First-principles data

1. Cs$_4$IrS$_4$ [C2/m], -1.5% axial strain in the [100] direction: HSE06 hybrid DFT (remark: not the ground state) theoretical VBM–CBM gap 0.93 eV
2. cubic PbZrO$_3$: RS-DDH theoretical VBM–CBM gap 3.52 eV
3. Ni$_2$S [Cmcm]: HSE06 hybrid DFT theoretical VBM–CBM gap 0.00 eV
4. WRu4NiAl2 [R-3m], +2.4% biaxial strain in the (10-10) plane: HSE06 hybrid DFT theoretical VBM–CBM gap 0.00 eV
5. SbO$_2$ [C2/c], same cell size and shape as BiO$_2$: evGW0@r²SCAN theoretical VBM–CBM gap 3.34 eV [measured: unstrained SbO2 (phase not stated): optical gap 2.95 eV (UV spectroscopy)]
6. Ga6P2AsSb3 [P3m1]: r²SCAN0 (remark: doubtful) theoretical VBM–CBM gap 0.57 eV
7. Pb$_3$Hg$_5$Te$_8$ [P3m1]: CAM-B3LYP theoretical VBM–CBM gap 2.67 eV
8. ScCsSe2O8 [P-3m1], on the lattice of ScTlSe2O8: DD-RSH-CAM theoretical VBM–CBM gap 8.56 eV
9. NaAgTa$_2$N$_4$ [P1], under an applied pressure of 8 GPa: HSE06 hybrid DFT theoretical VBM–CBM gap 2.42 eV
10. Cs$_2$FeBrF$_6$ [I4/mmm]: PBEsol+SOC theoretical VBM–CBM gap 0.20 eV
11. Kr [P63/mmc]: HSE06+D3 theoretical VBM–CBM gap 8.65 eV [measured: Kr (solid, Fm-3m): band gap 11.7 eV (20 K, optical absorption)]
12. CaRuPb$_2$O$_6$ [R3], R3 ordering, 71% unlike pairs: HSE06 hybrid DFT (remark: doubtful) theoretical VBM–CBM gap 0.27 eV